Mo2MgSi2 [#127], tungsten substituting for molybdenum (W_Mo), 1-in-12 replacement by HSE06 → substitution energy 0.7 eV
Sn4CuTi [#124], tungsten substituting for titanium (W_Ti), 1-in-4 replacement by PET-OMAD-S (machine-learned potential) → substitution energy 1.1 eV
anticotunnite Mg2Si, aluminum substituting for silicon (Al_Si), 1-in-16 replacement by HSE06 → substitution energy 1.0 eV
In6ZnGeN8 [#6], aluminum substituting for indium (Al_In) (site 6 of 6), 1-in-12 replacement by PET-OMat-S (machine-learned potential) → substitution energy -2.7 eV
GaAuTe2 [#1], silicon substituting for gallium (Si_Ga) (next to 1 Au and 4 Te), 1-in-8 replacement by PET-MAD-S 1.6+D3(BJ) (machine-learned potential) → substitution energy 1.2 eV
Ga4ZnPt3Y2 [#21], copper substituting for platinum (Cu_Pt) (4-fold site), 1-in-9 replacement by PET-OMat-S (machine-learned potential) → substitution energy 1.3 eV
Cr3Si-type SnMo3, titanium substituting for tin (Ti_Sn), 1-in-8 replacement by PBEsol → substitution energy -0.4 eV
InRu2Ta [#123], cadmium substituting for indium (Cd_In), 1-in-8 replacement by HSE06 (remark: doubtful: it includes the strain energy of another functional's geometry) → substitution energy 0.1 eV
Zn4Cu7Ni [#2], gold substituting for copper (Au_Cu) (next to 7 Cu, 2 Ni and 3 Zn), 1-in-14 replacement by HSE06 (remark: doubtful: it includes the strain energy of another functional's geometry) → substitution energy -0.2 eV
Cu2NiMo [#99], platinum substituting for nickel (Pt_Ni), 1-in-8 replacement by PET-OMat-S (machine-learned potential) → substitution energy -0.5 eV
Ca2Sb2O7 [Fd-3m], Bi substituting for Sb, 1 in 8 by PET-OMat-S (machine-learned potential) → substitution energy 2.5 eV
LaCN2F [Cmcm], Ti substituting for La, 1 in 6 by HSE06 → substitution energy 3.9 eV
HfSiC2 [#115], phosphorus substituting for silicon (P_Si), 1-in-8 replacement by r²SCAN+SOC (remark: doubtful: it includes the strain energy of another functional's geometry) → substitution energy 1.3 eV
B20 AlPd, magnesium substituting for palladium (Mg_Pd), 1-in-16 replacement by HSE06 (remark: doubtful) → substitution energy 1.7 eV
Zn4KP3 [#166], selenium substituting for phosphorus (Se_P) (6-fold site), 1-in-12 replacement by HSE06 (remark: doubtful: it includes the strain energy of another functional's geometry) → substitution energy 0.0 eV
Zn2Ag5Ca2 [#123], cadmium substituting for zinc (Cd_Zn), 1-in-8 replacement by PBEsol → substitution energy 0.2 eV
brownmillerite-type Al2Ca2O5, zirconium substituting for aluminum (Zr_Al) (4-fold site), 1-in-8 replacement by BEEF-vdW (remark: doubtful: it includes the strain energy of another functional's geometry) → substitution energy 2.0 eV
TlSe-type GaInSe2 [#140], tin substituting for gallium (Sn_Ga), 1-in-8 replacement by HSE06 (remark: doubtful: it includes the strain energy of another functional's geometry) → substitution energy 1.2 eV
cubic La2O3, lead substituting for lanthanum (Pb_La) (site 1 of 2), 1-in-16 replacement by LDA (remark: doubtful: it includes the strain energy of another functional's geometry) → substitution energy 6.8 eV
HgCd3Te4 [#38], indium substituting for mercury (In_Hg), 1-in-4 replacement by r2SCAN (remark: doubtful) → substitution energy 0.0 eV
wurtzite ZnSe, scandium substituting for zinc (Sc_Zn), 1-in-24 replacement by r²SCAN+D3(BJ) (remark: doubtful) → substitution energy -0.5 eV
spinel Mg2GeO4, strontium substituting for magnesium (Sr_Mg), 1-in-8 replacement by MACE-MPA-0 (machine-learned potential) → substitution energy 1.9 eV
Ru2Al3 [I4/mmm], Ag substituting for Ru, 1 in 10 by mBEEF (remark: doubtful: it includes the strain energy of another functional's geometry) → substitution energy 1.7 eV
InSrP [#156], thallium substituting for indium (Tl_In), 1-in-9 replacement by HSE06 (remark: doubtful: it includes the strain energy of another functional's geometry) → substitution energy 0.3 eV
Ag2LaMg [#194], cadmium substituting for silver (Cd_Ag), 1-in-16 replacement by r2SCAN → substitution energy 0.0 eV
MoV7 [#166], tantalum substituting for molybdenum (Ta_Mo), 1-in-4 replacement by r2SCAN → substitution energy 0.5 eV
Hf2Ti3C2N3 [#166], tin substituting for hafnium (Sn_Hf), 1-in-8 replacement by PBEsol → substitution energy 6.1 eV
AlInN2 [#160], arsenic substituting for nitrogen (As_N) (next to 1 Al and 3 In), 1-in-16 replacement by WC (remark: doubtful: it includes the strain energy of another functional's geometry) → substitution energy 4.1 eV
Ir2Ca3Si4 [#12], tantalum substituting for calcium (Ta_Ca) (8-fold site), 1-in-9 replacement by PBEsol → substitution energy 1.9 eV
sinoite (Si2N2O), rhodium substituting for silicon (Rh_Si), 1-in-12 replacement by HSE06 (remark: doubtful: it includes the strain energy of another functional's geometry) → substitution energy 7.7 eV
MoTaN [#129], rhenium substituting for tantalum (Re_Ta), 1-in-8 replacement by optB88-vdW (remark: doubtful: it includes the strain energy of another functional's geometry) → substitution energy 3.4 eV
B2 CoFe [Pm-3m], Sb substituting for Fe, 1 in 16 by MACE-MPA-0 (machine-learned potential) → substitution energy 0.8 eV